Calculated properties

The (010) surface of NiWO4 (P2/c) was studied in the study of adsorption in HSE06+D4 (starting from r²SCAN's structures), where its CO adsorption energy (HSE06+D4) equals -0.59 eV.

Within DFT-HSE06, monoclinic MgSc2Te4 (C2/m) is found to have a volume per atom of 30 Å3/atom.